Simulation summary

* quartz (SiO2) (P3221, no. 154), zirconium substituting for silicon neighboring zirconium substituting for silicon (Zr(Si)–Zr(Si)), spin-1/2 center with charge +1 and roughly C1 symmetry: r²SCAN on HSE06 geometries total net spin on oxygen atoms 1.03 electrons, total net spin on silicon atoms 0.00 electrons, total net spin on zirconium atoms -0.03 electrons
* cubic Y2O3 (Ia-3, no. 206), tin substituting for yttrium (Sn(Y)), 0 charge state, spin-1/2, at the Y site with 6 O neighbors at an average distance of 2.28 Å, near-S6 symmetry: HSE06 (remark: this charge is never the stable one) total net spin on oxygen atoms 0.58 electrons, total net spin on tin atoms 0.35 electrons, total net spin on yttrium atoms 0.07 electrons